Calculated properties

SrPd2In (R-3m), (11-20) surface, 11.5 Å film by HSE12s+SOC → electronic density of states near the Fermi level (within about 0.2 eV) 0.444 states/eV per atom
tetragonal FePd₂Cu(110) surface (P4/mmm), film thickness 7.7 Å by PBEsol → work function φ 4.85 eV
tetragonal ZrPd₇As₂ (I4/mmm) by HSE06 → theoretical electronic band gap 0.00 eV
monoclinic Ga₅AlPNAs₄ (Cm) by HSE06 (remark: doubtful: it includes the strain energy of another functional's geometry) → formation energy referenced to the Cm phases of Ga₅AlN₂As₄ and Ga₅AlP₂As₄ 24.51 meV/atom
orthorhombic Fr₂Ni₃S₄(110) surface (Fmmm), film thickness 7.6 Å by HISS → CBM depth below vacuum 2.88 eV
Rh₄NiZn, film with its surfaces parallel to the (100) planes, thickness ≈ 13 Å, indices referred to the ordered cell by PBEsol → a-axis length 4.565 Å, b lattice parameter 7.866 Å, average nearest-neighbor distance 2.589 Å, thickness between the outermost atoms 11.17 Å
tetragonal Ir₃RhAl₄(100) surface (I4/mmm), film thickness 8.4 Å by PBEsol → work function φ 5.11 eV
Ni3Pd3C2 (C2) by r²SCAN+rVV10 (remark: doubtful: it includes the strain energy of another functional's geometry) → formation energy referenced to the R3̄c phases of Ni₃C and Pd₃C 48.15 meV/atom
cubic Mg₂Sc₆C (Fm3̄m), B on the C site (B(C)), substitution level 1/4 by HSE06 → substitutional energy 1.09 eV
tetragonal Mg₄Zr₅ (I4/mmm) by HSE06 → theoretical electronic band gap 0.00 eV
fluorite-type PtIn₂(311) surface, film thickness 9.6 Å by HSE06 → electronic density of states near the Fermi level (within about 0.2 eV) 0.454 states/eV per atom
orthorhombic YRhGa(010) surface (Pnma), film thickness 8.5 Å by HSE06 (remark: doubtful: it includes the strain energy of another functional's geometry) → surface energy γ 1.45 J/m2
tetragonal LaCrCl₂F₄ (I4/mmm) by PBEsol → reciprocal of the direction-averaged inverse hole effective mass 7.858 m_e, maximum zone-centre vibrational frequency of the computational cell 573.6 cm-1, highest spin moment of any atom 2.470 μB
SbTeI (C2/m), Br substituting for Te, 1 in 12 by LDA (remark: doubtful: it includes the strain energy of another functional's geometry) → substitutional energy -0.29 eV
Ca4AuAgN2 (Amm2), (010) surface, 7.0 Å film by PBEsol → CBM depth below vacuum 3.20 eV
CrCoB (Fmmm) by HSE06 → electronic density of states near the Fermi level (within about 0.2 eV) 0.272 states/eV per atom, spin polarization P close to the Fermi level -10.52 %, highest spin moment of any atom 1.839 μB
monoclinic Y₆SiTe₃S₂ (C2/m), neutral Y vacancy defect (Vac(Y)) (site 2 of 2), 36-atom simulation cell, with respect to the elemental phases by PET-OMat-S (machine-learned potential) → formation energy E_f 1.89 eV
Cu5ZnO8 (F-43m), neutral O vacancy (next to 4 Cu), 28-atom cell by r2SCAN → electronic density of states near the Fermi level (within about 0.4 eV) 0.428 states/eV per atom, spin polarization P close to the Fermi level -20.12 %, total magnetization of the cell 9.985 μB, highest spin moment of any atom 0.968 μB
triclinic Ba₄PtAg₂ (P1̄), neutral Ba vacancy defect (Vac(Ba)) (next to 3 Ag and 2 Pt), periodic cell with 35 atoms by r2SCAN → electronic density of states near the Fermi level (within about 0.4 eV) 0.606 states/eV per atom
trigonal FrK₂H₃(112̄0) surface (P3̄m1), film thickness 8.3 Å by PBEsol → CBM depth below vacuum 0.94 eV
tetragonal NpAsSe (P4/nmm), neutral Se vacancy defect (Vac(Se)), periodic cell with 24 atoms by PBEsol → average outward displacement of the defect's nearest neighbors 0.019 Å, maximum atomic displacement in the host lattice 0.094 Å
tetragonal Mg₅S₄Se(100) surface (I4/mmm), film thickness 7.4 Å by HISS → theoretical electronic band gap 2.49 eV
hexagonal Pt₂Te (P6₃/mmc), I on the Te site (I(Te)), substitution level 1/8 by r2SCAN → substitutional energy 1.25 eV
orthorhombic Rb₂CoO₃ (Cmce) by HSE06 (remark: not the ground state) → highest spin moment of any atom 3.146 μB